compound & symmetry & theory & shear modulus μ [GPa] & Young's modulus E [GPa] & Poisson's ratio & mass per unit volume [g/cc] & bulk modulus B [GPa] & universal anisotropic index \\
\hline
AgCrP$_{2}$Se$_{6}$ & C2 & r2SCAN+rVV10 & 16.6 & 42.3 & 0.28 & 4.96 & 25.7 & 3.2 \\